Calculations on the initial uptake of (1-ethyl-1,4-cyclohexadiene)(ethylbenzene)ruthenium with no inhibitor on bare Ru(0001) versus bare amorphous Al2O3 (precursor at 10 Pa) with transition-state theory on optB88-vdW//r2SCAN+rVV10 (no better than guessing on published processes) (remark: r2SCAN+rVV10 missed its lab check on sticking probabilities; first steps on ideal surfaces, not a film's selectivity; one patch of a glass that a learned potential made; the limits are for a further step that takes 1 s or no time; this approach missed its lab check on selectivity; uptake on Ru(0001) may be too high; uptake on bare Al2O3 is rough) yield a lower bound of log₁₀(r_A/r_B) with A = Ru(0001) and B = bare Al₂O₃ at 250 °C of 0.0, a lower bound of log₁₀(r_A/r_B) with A = Ru(0001) and B = bare Al₂O₃ at 350 °C of 0.0, a log10 uptake-rate ratio Ru(0001) / bare Al₂O₃, upper limit, at 250 °C of 1.9 and a log10 uptake-rate ratio Ru(0001) / bare Al₂O₃, upper limit, at 350 °C of 2.0.